DFT results

PBEsol ΔSCF on r²SCAN geometries run on ordered Hf0.5Zr0.5O2 (Pc), O interstitial, polar orthorhombic phase, Hf and Zr in alternate (001) planes, charge -2, atom: Zr with 8 O at 2.04 to 2.62 Å, 2.1 Å from the defect (remark: such values missed their lab check, which had only other elements) finished: Zr 3d core-level shift relative to the perfect crystal = -0.32 eV
PBEsol ΔSCF on HSE06 geometries run on orthorhombic-phase (100) Hf0.5Zr0.5O2 on top of a-SiO2, Zr atom (bonded to 7 O at 2.09 to 2.64 Å and 1 H at 2.15 Å; bonded to the added H; 3.6 Å into the orthorhombic Hf0.5Zr0.5O2 from the interface) at interstitial H (charge -1; 4.1 Å into the orthorhombic Hf0.5Zr0.5O2 from the interface) in a stack (remark: atoms' shifts narrowly missed their lab check; one small model of the interface; the alloy is an ordered stand-in) finished: core-level Zr 3d binding-energy shift (relative to the mean line inside the orthorhombic Hf0.5Zr0.5O2 without the defect) = -0.24 eV, initial-state part of the Zr 3d shift (relative to the mean line inside the orthorhombic Hf0.5Zr0.5O2 without the defect) = -0.14 eV, final-state (screening) component of the Zr 3d binding-energy shift with respect to the mean peak position inside the orthorhombic Hf0.5Zr0.5O2 without the defect = -0.10 eV
r²SCAN ΔSCF run on monoclinic ZrO2 (P21/c), F on O's site next to a vacancy of O, charge -1, on the O site with 4 Zr at 2.15 to 2.27 Å and the O site with 3 Zr at 2.05 to 2.16 Å, atom: Zr with 5 O at 2.10 to 2.25 Å and 1 F at 2.23 Å, 2.0 Å from the defect (remark: such values missed their lab check, which had only other elements) finished: Zr 3d core-level shift relative to the perfect crystal = -2.58 eV, initial-state term of ΔEB(Zr 3d) (defective minus perfect crystal) = -1.33 eV, final-state term of the Zr 3d CLS (referenced to the defect-free bulk) = -1.25 eV
r²SCAN ΔSCF run on ZrSiO4 (I41/amd), substitutional N impurity at the O site, charge -1, atom: Zr with 1 N at 2.03 Å and 7 O at 2.15 to 2.35 Å, 2.0 Å from the defect (remark: such values missed their lab check, which had only other elements) finished: Zr 3d core-level shift relative to the perfect crystal = -1.13 eV, initial-state term of ΔEB(Zr 3d) (defective minus perfect crystal) = -1.00 eV, final-state term of the Zr 3d CLS (referenced to the defect-free bulk) = -0.13 eV
HSE06 ΔSCF on r²SCAN geometries run on α-quartz SiO2, complex of H in an interstitial position and a substitutional Zr impurity at the Si site, charge -1, atom: Zr with 1 H at 1.92 Å and 4 O at 1.96 to 2.00 Å, part of the defect (remark: such values missed their lab check, which had only other elements) finished: Zr 3d core-level binding energy shift relative to substitutional Zr on the Si site in charge state 0 = -1.78 eV
r²SCAN ΔSCF on HSE06 geometries run on a-ZrO2-coated a-Al2O3, Zr atom (bonded to 7 O at 2.06 to 2.45 Å; 2.1 Å from the defect's centre; 0.5 Å into the amorphous ZrO2 from the interface) at an O vacancy (charge +2; 0.6 Å into the amorphous ZrO2 from the interface) in a stack (remark: atoms' shifts narrowly missed their lab check; one small model of the interface; includes a wider rearrangement of the stack) finished: Zr 3d core-level shift relative to the same atom in the defect-free structure = 0.81 eV